r2SCAN+U predicts that K$_4$Fe(P$_3$O$_9$)$_2$·4H$_2$O [P$\bar{1}$] has a Debye mean of the sound speeds of 2.66 km/s, a highest sound speed in any direction of 5.41 km/s, a lowest sound speed in any direction of 1.88 km/s, an acoustic impedance of a polycrystal of 11.0 MRayl and a least lattice thermal conductivity at 300 K by Cahill's model of 0.88 W/(m K).